{"formula": "WGe2", "sg": "I4/mmm", "case": "As substituting for Ge, 1 in 18", "xc": "DFT-HSE06", "density of states within about 0.4 eV of the Fermi level [states/eV per atom]": 0.173}
{"formula": "Sc5CN4", "sg": "I4/m", "case": "(110) surface, 10.1 Å film", "xc": "HISS", "density of states within about 0.2 eV of the Fermi level [states/eV per atom]": 0.174}
{"formula": "Sn3Cu2", "case": "(0001) film, thickness of about 13 Å, with substitution of the outermost Sn by Sb", "xc": "PBEsol+SOC", "calculated band gap [eV]": 0.00}
{"formula": "Ti3Rh3Pt3CuPd2", "sg": "P-1", "xc": "PET-OMat-S (machine-learned potential)", "volume [Å³/atom]": 14.6}